DFT results

Crystal; Symmetry; System; Functional; Remark; Result
Zr3Ti2Si3; #193; -; revTPSS; -; ΔE_f -0.96 eV atom⁻¹
PtNi3Si4; #6; -; DFT (PBEsol); -; average DOS within approximately ±0.2 eV of the Fermi level 0.300 states/eV per atom
CaFe2As2O8; #1; -; PBE+U; -; "lattice parameter a 5.292 Å; length of lattice vector b 5.305 Å; cell length c 7.958 Å"
MgZn4S5; #160; -; SevenNet-0 (machine-learned potential); -; bulk modulus 67 GPa
NaCl-type CdSe; -; -; DFT (PBE); -; average electron speed at the Fermi level 4.127 10⁵ m/s
LiNbO3-type MnSnO3; -; under biaxial strain of +2% in the (0001) plane, other dimensions fixed; SevenNet-l3i5 (machine-learned potential); -; "strain energy E_s 11.42 meV per atom; mean biaxial stress (tension positive) 7.169 GPa"
BaPbGe2O6; #123; -; DFT (PBEsol); -; volume per atom 11.7 Å³ per atom
SnSi4C5; #156; (0001) plane strained biaxially by -0.75%; MACE-MPA-0 (machine-learned potential); -; volume per atom 11.5 Å³ per atom
HfZr3O8; #121; (110) plane strained biaxially by -1.5%; r2SCAN meta-GGA; -; conduction-band effective mass 0.82 m0
PbSrRu2O6; Imm2; on the lattice of BaSrRu2O6; revPBE; -; "average DOS within approximately ±0.2 eV of the Fermi level 0.471 states/eV per atom; electron spin polarization in an energy window around E_F -44.75 %; max. atomic spin moment m_s 1.243 μ_B"
InGa2Al3P6; #6; -; MACE-MPA-0 (machine-learned potential); -; bulk modulus 86 GPa
Sr2ZrTiO6; I4/m; +3% biaxial strain in the (110) plane; DFT (PBE); -; volume per atom 13.7 Å³ per atom
WMoO4; #65; -; MACE-MPA-0 (machine-learned potential); doubtful: it relaxed to a cell whose proportions differ from the given one's by over 8%; "isotropic shear modulus μ (Hill approximation) 69.43 GPa; E_Hill 187.2 GPa; Poisson's ratio (Hill) 0.348; longitudinal sound velocity v_l (polycrystalline) 6.269 km s⁻¹; speed of sound (shear waves, polycrystal) 3.028 km s⁻¹; Debye characteristic temperature from elastic data 435.9 K"
CuAu-ordered Ga2SbAs; -; -; DFT (PBE); -; lowest Γ-point phonon frequency excluding acoustic modes (imaginary reported as negative) 61.01 cm-1
Ta6WGe7; C2/m; -; r2SCAN meta-GGA; -; "ρ 12.01 g/cc; ⟨d_NN⟩ 2.625 Å; lattice parameter a 12.10 Å; length of lattice vector b 4.925 Å; cell length c 8.276 Å; β angle of the conventional unit cell 94.13 deg"
HfZr3S8; #111; at 3 GPa; SevenNet-l3i5+D3(BJ) (machine-learned potential); -; volume per atom 19.8 Å³ per atom